- olivine-type Mg₂SiS₄ in Pnma, Sm atom occupying a Mg lattice site, growth environment most conducive to this defect, lattice site 4c (0.23, 0.25, 0.49): r2SCAN with HSE06 band edges formation energy with Fermi level in mid gap 0.62 eV
- Li₉Al₄Sn₅(0001) surface in P3̄m1, top layer a half layer of Li, then Sn: r²SCAN work function 3.48 eV
- LaAsO₃(101̄) surface in P2₁/m, top layer As, then 2 O, from the bulk band edges: r²SCAN electron affinity 2.58 eV
- CaF2, B migration by the interstitial mechanism, fluorite-type, charge -1, unpaired electrons: 2: RPA+ on HSE06's orbitals (remark: this method missed its lab check) migration barrier (in all three dimensions) 0.91 eV